DFT results

An O atom (neighbours Ga at 1.82 Å (which has 4 O), Zn at 1.96 Å (4 O), In at 2.05 Å (5 O); 3.49 Å from the defect) at an O vacancy holding one H (charge +1; as H on metal; the missing O was bonded to 1 Ga and 2 Zn; nearest metals Ga at 1.7 Å, Zn at 1.8 Å, Zn at 2.4 Å, Zn at 3.3 Å and Zn at 3.4 Å) in low-density amorphous InGaZnO4 (5.53 g/cm³) was studied in r²SCAN (remark: such values missed their lab check; a learned potential made the glass; the sign means little, as η is near 1), where its quadrupole coupling C_Q of ¹⁷O equals 3.67 MHz and its field-gradient asymmetry η equals 0.90.

Within PBEsol, the band of the rock of CH3 bonded to Si (the higher in wavenumber of 2 such; 3 modes per cell) at the reacting site after the step O-H* + SiMe3(NMe2) → O-SiMe3* + HNMe2 on a-Al2O3 terminated by OH at an areal density of 7.2 nm⁻² (1.1 nm² cell) (remark: not checked against measurements; one small patch, and a learned potential made the glass; the product may have lower forms; rough, from few k-points) is found to have an infrared intensity (per cell, summed over both in-plane directions) of 240 km/mol.

A Zn atom (bonded to 4 O; 2.45 Å from the defect) at interstitial H (charge +1; as a hydroxyl; nearest metals Zn at 2.4 Å, Zn at 2.5 Å, In at 2.6 Å, In at 2.7 Å and In at 2.9 Å) in amorphous In-Zn oxide (In:Zn = 2:1) was studied in r²SCAN (remark: such values missed their lab check; a learned potential made the glass), where its quadrupole coupling C_Q of ⁶⁷Zn equals 18.0 MHz and its field-gradient asymmetry η equals 0.44.

Within PBE0-D3(BJ)//ωB97X-D3(BJ), gaseous RhOF (name: fluorooxorhodium) is found to have an electronic energy of the quintet relative to the triplet of 0.31 eV.

(Sc, F) co-substituted perovskite SrTiO3 (1 Sc on Ti sites and 1 F on O sites per 8 formula units) (lowest arrangement found, stress-free, space group Cm, pseudocubic axes a ≤ b ≤ c, single domain at 0 K and fixed strain) was studied in r2SCAN+rVV10 with PBEsol's Born charges and ε∞ (remark: this method missed its lab check; seems to include a switch that may be irreversible; the cell is polar, so this may be a frozen ferroelectric's response; omits the quantum motion that keeps real SrTiO3 non-polar), where its permittivity between fields of ±1 MV/cm (along b) equals 185, its polarization induced by 1 MV/cm (along b, in the stiffer sense) equals 11.57 μC/cm², its energy density stored at 1 MV/cm (along b, in the stiffer sense) equals 4.43 J/cm³, its polarization induced by 1 MV/cm (along b, in the softer sense) equals 20.98 μC/cm² and its energy density stored at 1 MV/cm (along b, in the softer sense) equals 5.46 J/cm³.

Within B2GP-PLYP-D3(BJ)//ωB97X-D3(BJ), the gas-phase ion-pair formation e⁻ + Sb(NH2) → Sb⁺ + NH2⁻ + e⁻ (remark: not checked against measurements; a ground state's spin is unsure; an atom's spin-orbit lowering may be too small) is found to have a thermochemical threshold energy at 0 K of 10.29 eV.

An ordered monolayer of the silanetriol C12H28O3Si (O-H* + R-Si(OH)3 → O-Si(OH)2R* + H2O, R = dodecyl) on hydroxylated (0001) surface of α-quartz SiO2 (geminal silanols, 9.7 OH/nm²) (4.87 molecules per nm², 1 per cell) was studied in rev-vdW-DF2 (remark: this kind of calculation missed its lab check; such tilts were far too large; the silanes aren't cross-linked; includes a rearrangement of the surface), where its tilt of the tails from the surface normal equals 36 degrees.

A gallium–nitrogen divacancy (V_{Ga}–V_{N}) in α-gallium(III) nitride (net spin 1 μB at charge +1 and 0 μB at charge 0) was studied in DD-r2SCAN (remark: such values missed their lab check), where its vertical emission energy if radiative (electron capture at charge +1) equals 1.48 eV, its vertical photoionization energy (electron release from charge 0) equals 2.77 eV, its vertical emission energy if radiative (hole capture at charge 0) equals 0.92 eV and its vertical photoionization energy (hole release from charge +1) equals 2.21 eV.

the gas-phase reaction Si(CH3)3(NHSi(CH3)3) + SiH3NHSiH3 → Si(CH3)3(N(SiH3)2) + Si(CH3)3(NH2) (second reactant: a molecular model of an imide bridge; surface modeled: silicon nitride) was studied in transition-state theory with Eckart tunneling on ωB97M-V//ωB97X-D3(BJ) (remark: not checked against measurements), where its log10 of the rate constant in cm³ molecule⁻¹ s⁻¹ (100 °C, high-pressure limit) equals -36.8, its log10 of the rate constant in cm³ molecule⁻¹ s⁻¹ (200 °C, high-pressure limit) equals -32.7, its log10 of the rate constant in cm³ molecule⁻¹ s⁻¹ (300 °C, high-pressure limit) equals -30.0 and its log10 of the rate constant in cm³ molecule⁻¹ s⁻¹ (400 °C, high-pressure limit) equals -28.0.

Within transition-state theory on optB88-vdW//r2SCAN+rVV10 (no better than guessing on published processes), the initial uptake of (2,4-dimethylpentadienyl)(ethylcyclopentadienyl)ruthenium after the inhibitor butanal (100 Pa; a layer with a one-molecule gap in each cell wherever it stays) on bare TiN(100) versus amorphous SiO2 with 4.1 OH per nm² (precursor at 10 Pa) (remark: r2SCAN+rVV10 missed its lab check on sticking probabilities; first steps on ideal surfaces, not a film's selectivity; one patch of a glass that a learned potential made; the slab has a lower form; this approach missed its lab check on selectivity; uptake on SiO2 is rough; uptake on TiN(100) may be too low) is found to have a log10 of the uptake rate on TiN(100) over that on SiO2 (250 °C) of -39.4 and a log10 of the uptake rate on TiN(100) over that on SiO2 (350 °C) of -34.1.

Within ωB97M-V//r2SCAN+rVV10, the reaction Al(acac)* + 2 F* → Al vacancy + AlF2(acac)(g) at a top Al atom (originally bonded to 5 F) on alpha-AlF3(11-20) (1.39 nm² cell) (remark: not checked against measurements) is found to have a desorption energy of the etch product of 4.42 eV.

Within HSE06 ΔSCF on r2SCAN+rVV10 geometries, an O atom (in H2O, which has no bond to the surface; bonded to 2 H) of reacted H2O2 (split into H2O (with no bond to the surface) and O (on Si)) on CH3/Si(111) (1 ML, atop) (coverage 0.87 per nm²) (remark: not checked against measurements; other products may be lower; less sure, as electrons probably drifted into a level that the hole pulls down) is found to have a core-level O 1s binding-energy shift (relative to O bonded to H and O in gaseous H2O2) of -2.91 eV.